{"compound": "Cd₄Te₃S", "space_group": "P-43m", "method": "DFT-LDA", "computed band gap [eV]": 0.50}
{"compound": "ScAl₂N₃", "space_group": "P3m1", "system": "same cell size and shape as GaAl₂N₃", "method": "PBEsol0", "computed band gap [eV]": 4.87}
{"compound": "α-germanium telluride", "space_group": "R3m", "system": "+1.6% isotropic strain within the (0001) plane", "method": "SCAN", "computed band gap [eV]": 0.43, "measured": "unstrained GeTe (R3m): optical gap 0.5 eV"}
{"compound": "2H-copper scandium oxide", "space_group": "P6₃/mmc", "method": "HSE", "computed band gap [eV]": 3.69, "measured": "CuScO2 (phase not stated): optical gap 3.3 eV"}
{"compound": "rocksalt calcium sulfide", "system": "+1.5% isotropic strain within the (001) plane", "method": "GW (G0W0 from PBE)", "computed band gap [eV]": 4.10, "measured": "unstrained CaS (Fm-3m): band gap 4.41 eV"}
{"compound": "KNa₃H₄", "space_group": "Pm-3m", "method": "HSE06@PBE", "computed band gap [eV]": 3.98}
{"compound": "rocksalt barium telluride", "space_group": "Fm-3m", "method": "mBJ", "computed band gap [eV]": 2.24}
{"compound": "rocksalt scandium monoselenide", "space_group": "Fm-3m", "system": "uniaxial [110] strain of +0.75%", "method": "r²SCAN", "computed band gap [eV]": 0.00}